## KMgNpCl6 (P-31c)
r²SCAN+U results
spin splitting between the valence band edges: 2.18 eV
E_CBM(opposite spin) − E_CBM: 0.85 eV

## TaFe4Ru intermetallic (No. 216)
r2SCAN meta-GGA results
Re ε_r at 633 nm wavelength: 5.2
ε_2 at 633 nm: 30

## iron tungsten silicide (Fe2WSi) (No. 123)
r2SCAN meta-GGA results
bulk resistivity times mean free path along the axis where the product is largest: 31.7 ×10⁻¹⁶ Ω m²

## yttrium iron platinum silicide (Y2FePt4Si3) (No. 115)
r2SCAN meta-GGA results
formation energy per atom: -1.1 eV atom⁻¹

## Au4Br3Cl (No. 35)
r²SCAN+rVV10 results
avg. Bader charge (Au): 0.24 e
avg. Bader charge (Br): -0.20 e
avg. Bader charge (Cl): -0.35 e

## Y12Ni6Ag intermetallic (No. 204)
r2SCAN meta-GGA results
avg. Bader charge (Y): 1.22 e
avg. Bader charge (Ni): -1.85 e
avg. Bader charge (Ag): -2.21 e

## Sr2AgIn intermetallic (No. 225)
r2SCAN meta-GGA results
400–700 nm absorption cross section per volume of a sphere in water in the small-particle limit: 29 μm²/μm³
700–1350 nm absorption cross section per volume of a sphere in water in the small-particle limit: 13 μm²/μm³

## CaC4O4 (I41/amd)
r2SCAN meta-GGA results
energy offset between the first and second valence bands: 0.00 eV

## quadruple perovskite YMn3Al4O12
r²SCAN+U results
shear modulus: 149 GPa
elastic modulus: 368 GPa
Poisson's ratio (μ): 0.23
theoretical density: 4.98 g/cm³
hydrostatic bulk modulus: 229 GPa
universal elastic anisotropy (A_U): 0.01

## Zr3Pd4As4 (Pm)
r2SCAN meta-GGA results
stiffness coefficient c11: 177 GPa
stiffness coefficient c12: 101 GPa
stiffness coefficient c13: 88.7 GPa
stiffness coefficient c22: 200 GPa
stiffness coefficient c23: 109 GPa
stiffness coefficient c33: 243 GPa

## barium palladium antimonide (BaPd6Sb4) (No. 187)
r2SCAN meta-GGA results
Im ε_inter at ħω = 3 eV: 9.4
Im ε_inter at ħω = 5 eV: 7.1

## CaCoSi4O10 (No. 68)
HSE06 hybrid DFT results
computed minimum vertical gap between the valence and conduction bands: 4.72 eV